Q: What does r2SCAN give for SrNaAsO4 in Pnma?
A: The hole effective mass along [010] is 3.2 m₀, the effective mass of holes in the c direction is 18 m₀ and the m_h* (∥ a) is 21 m₀.

Task: estimate the r2SCAN result for boron subarsenide (B6As) in R-3m.
Answer: basal-plane hole effective mass 0.98 m₀ and effective mass of holes in the c direction 0.49 m₀

Q: What does r2SCAN+rVV10 give for PuHBr2 in R3m?
A: The basal-plane hole effective mass is 46 m₀.

Q: What does r2SCAN+rVV10 give for Mg2IBr3 in P-3m1?
A: The basal-plane hole effective mass is 1.8 m₀ and the effective mass of holes in the c direction is 4.2 m₀.